| compound | symmetry | system | method | result |
|---|---|---|---|---|
| Au₄Ag₃(0 1 0) surface | Immm, orthorhombic | 10.2 Å film | EAM (force field) | specific surface energy 1.02 J/m2 |
| Fe₄Pt₅Ni | P4/mmm, tetragonal | Mn atom occupying a Pt lattice site (MnPt) (site 3 of 3), 20% Mn | r²SCAN | DOS near E_F (about ±0.4 eV) 0.720 states/eV per atom; spin polarization P close to the Fermi level -55.59 %; net spin magnetization integrated over the cell 18.35 Bohr magnetons; highest spin magnetic moment among all atomic sites 3.608 Bohr magnetons |